Computed values

Q: What does rSCAN give for hexagonal CaRh<sub>3</sub>Ge<sub>2</sub> (P6/mmm) (-1% uniaxial strain along [0001]) (remark: doubtful: the k-mesh, or the interpolation on it, may be too coarse)?
A: The density of states within about 0.2 eV of the Fermi level is 0.295 states/eV per atom.

Q: What does DFT (LDA) give for hcp nickel?
A: The density of states within about 0.2 eV of the Fermi level is 1.922 states/eV per atom, the mean Fermi velocity is 2.046 10⁵ m/s, the spin polarisation near the Fermi level is -83.32 %, the largest spin moment on one atom is 0.623 μB and the energy relative to the fcc structure is 27.46 meV/atom.
In experiments on Ni (fcc, Fm-3m), the ordered moment is 0.6 μB (for Ni, 0 K, neutron diffraction).

Task: estimate the OFR2 result for orthorhombic HgRu<sub>2</sub>P (Cmcm).
Answer: density of states within about 0.2 eV of the Fermi level 0.777 states/eV per atom

Task: estimate the HISS result for tetragonal Zr<sub>2</sub>O (P4<sub>2</sub>/mnm).
Answer: density of states within about 0.2 eV of the Fermi level 0.344 states/eV per atom

Q: What does DFT (PBEsol) give for Mn2Pt3Al (P4mm)?
A: The density of states within about 0.2 eV of the Fermi level is 0.603 states/eV per atom, the spin polarisation near the Fermi level is 25.51 % and the largest spin moment on one atom is 3.424 μB.

Task: estimate the rSCAN result for NaZnSb (P4/nmm) (+3% biaxial strain in the (001) plane).
Answer: density of states within about 0.2 eV of the Fermi level 0.122 states/eV per atom

Task: estimate the DFT (LDA) result for TiNbSe (P4/nmm).
Answer: density of states within about 0.2 eV of the Fermi level 0.638 states/eV per atom

Task: estimate the r2SCAN+rVV10 result for tetragonal LaZr<sub>2</sub>Pd<sub>2</sub> (I4/mmm).
Answer: density of states within about 0.2 eV of the Fermi level 0.734 states/eV per atom